[RPBE//r²SCAN+rVV10] a-SiO2 with 4.1 OH/nm², etch step (*O)SiF3 + HF(g) + NH3(g) → *OH + NH3(g) + SiF4(g) (HF breaking the last Si-O back bond, with NH3 as the proton's relay; once the site has reacted with 2 HF), initial Si site coordination: 3 F at 1.56/1.57/1.57 Å + 1 O at 1.60 Å, A_cell = 1.45 nm² (remark: r2SCAN+rVV10 missed its lab check on barriers; one patch of a glass that a learned potential made; one site of one small amorphous model; the surface is metastable, as it has a lower form): Ea from an intermediate = 0.28 eV, relative energy of the transition state, with the separated reactants as zero = -0.40 eV, energy barrier of the back reaction from an intermediate = 0.44 eV, overall energy barrier, desorption included (largest energy rise from any state to any later state) = 0.41 eV